Simulation summary

Crystal  Symmetry  Method  Volume [Å³/atom]
Ga3Ag4MgBa2  P-4m2  r2SCAN  24.0
Pd13V2  P-1  r2SCAN  14.7